Calculated properties

At the r2SCAN level, Ga2Al4PNAs4 (space group Cm) (+3% shear strain between [001] and [010]) shows an E(ε) − E(0) of 3.214 meV per atom and a tangential stress of 1.719 GPa.

According to r²SCAN+rVV10, B2 TiCo ([001]–[110] shear strain: +2.25%) has a net spin moment of 0.4 μB per atom.